Compound & Symmetry & Case & Functional & Result & measured \\
\hline
Y2CuB4O10 & P21/c & at 300 K & DFT (r2SCAN) & phonon frequency below which 50% of the heat is carried 74 1/cm; phonon frequency below which 90% of the heat is carried 280 1/cm & - \\
Ti3AlC2 & P63/mmc & - & DFT (r2SCAN) & mean coefficient of linear thermal expansion at 100 K 2.2 ppm/°C; mean coefficient of linear thermal expansion at 200 K 5.1 ppm/°C; mean coefficient of linear thermal expansion at 300 K 6.5 ppm/°C; mean coefficient of linear thermal expansion at 400 K 7.3 ppm/°C; mean coefficient of linear thermal expansion at 500 K 7.7 ppm/°C; mean coefficient of linear thermal expansion at 700 K 8.1 ppm/°C & linear thermal expansion coefficient = 9.2 10⁻⁶/K (average over a and c axes, high-temperature diffraction) \\